Simulation summary

Al2Be3EuO7 (P3m1, #156) was studied in r2SCAN, where its computed E_g (direct) equals 1.76 eV.
Within PET-MAD, harmonic, on a structure that the potential relaxed and DFT didn't, TaAgCs2S4 (C2, #5) is found to have a MLIP-predicted lowest ω_opt(Γ) (< 0 if imaginary) of 30 1/cm, a highest Γ-point phonon frequency without LO-TO splitting (machine-learning potential) of 424 1/cm, a minimum phonon frequency over cell-doubling q-points with a machine-learned interatomic potential (negative values denote imaginary frequencies) of 19 1/cm, a most negative phonon frequency (MLIP, 0 if no imaginary modes) of 0 1/cm, an upper limit of the phonon spectrum predicted by an ML potential of 424 1/cm and an average phonon frequency from a machine-learning interatomic potential of 154 1/cm.